[DFT (r2SCAN)] CoMnN2 [I-42d]: density = 5.74 g/cm³, energy above competing phases = 52 meV/atom, cohesive energy = 4.63 eV/atom, states at Fermi level = 0.27 per eV per atom
[r²SCAN+rVV10] Zn3In3GaAs4Te3 [R3]: density = 5.64 g/cm³, energy above competing phases = 38 meV/atom, cohesive energy = 2.96 eV/atom